Simulation summary

formula	case	theory	remark	Bader charge of the reacting Si atom at the transition state [e]	Bader charge of the reacting O atom at the transition state [e]	Bader charge of the reacting Hf atom at the transition state [e]	Bader charge of the reacting I atom at the transition state [e]
amorphous SiO2 with 4.1 OH/nm²	reaction [C2H3O2]* + HfI4 → I* + [C2H3O2]HfI3 at a full inhibitor layer of acetic acid (bound by AcOH + OH* → C2H3O2* + H2O; 3.4 per nm²), less one molecule per cell,, 1.45 nm² supercell	r2SCAN+rVV10	one patch of a glass that a learned potential made; the slab has a lower form	3.30	-1.39	2.17	-0.55